Computed values

| Compound | Symmetry | Theory | Energy of formation [eV per atom] |
|---|---|---|---|
| Na2BeGeSe4 | I-4, no. 82 | DFT-HSE06 | -0.87 |